First-principles data

CuSe2(101) deposited on Ag3AsS3(11-20) | r2SCAN+rVV10 (remark: this method failed a lab check: work of separation) | work of interfacial separation 0.46 J/m²
AuZn(100) contact on BaSiF6(10-10) | r2SCAN+rVV10 with HSE06 band edges (remark: this method failed a lab check: a barrier's change between two metals on one substrate) | φBn 3.61 eV | φBp 6.71 eV